With r²SCAN molecular dynamics, we obtain for the recoil ejection of F from the surface of pristine Al(111) after an uptake of 1.2 F atoms nm⁻² (one trajectory with 6.61 eV imparted along the outward normal to the topmost atom, F, held to the surface by 1 F-Al bond, 0.83 nm² surface cell at 0 K) (remark: the fragment may still share charge with the slab where its flight was stopped) a peak retarding force on the recoiling fluorine atom of 3.26 eV/Å, a vertical rise Δz of F at maximum force of 0.36 Å, an angle between the flight direction and the surface normal as the F comes clear of 0 degrees, a kinetic energy of the outgoing fluorine atom transverse to the surface normal as it comes free of 0.00 eV, a substrate kinetic energy as the fluorine atom escapes from the surface of 0.19 eV and a max atomic displacement (slab atoms, at the time of F escape) of 0.86 Å.

With transition-state theory on r²SCAN+rVV10, we obtain for one adsorbed Ir atom at a B-type step (triangular microfacet) of Ir(111) with an alternating Ir–Ta step edge (remark: this method missed its lab check on barriers; the added element's arrangement is assumed) a per-path rate constant for interlayer hopping down the step at 25 °C of 65000 s⁻¹, a per-path rate constant for interlayer hopping down the step at 100 °C of 2.1e+06 s⁻¹ and a per-path rate constant for interlayer hopping down the step at 250 °C of 1.1e+08 s⁻¹.

Calculations on an O atom (bonded to 3 Ga; 3.41 Å from the defect) at interstitial H (charge -1; as a hydroxyl; nearest metals Ga at 2.5 Å, Ga at 2.6 Å, Ga at 3.1 Å, Ga at 3.1 Å and Ga at 3.2 Å) in amorphous Ga2O3 with HSE06 on r²SCAN geometries (remark: such values missed their lab check; a learned potential made the glass; metals trap two of the electrons; includes a lasting rearrangement of the glass) yield an oxygen-17 quadrupolar coupling C_Q of 5.19 MHz.

With transition-state theory with Eckart tunneling on CCSD(T)//ωB97X-D3(BJ) (ωB97X-V for some structures), we obtain for the exchange reaction WHF5(g) + BH3(g) → WH2F4(g) + BH2F(g) (remark: not checked against measurements; overstated, as the saddle lies below the reactants; its basis overbinds saddles with such heavy atoms, so the barrier is probably too low) a log10 k at 100 °C (high-pressure limit, k in cm³ molecule⁻¹ s⁻¹) of -9.2, a log10 k at 200 °C (high-pressure limit, k in cm³ molecule⁻¹ s⁻¹) of -9.2, a log10 k at 300 °C (high-pressure limit, k in cm³ molecule⁻¹ s⁻¹) of -9.5 and a log10 k at 400 °C (high-pressure limit, k in cm³ molecule⁻¹ s⁻¹) of -9.9.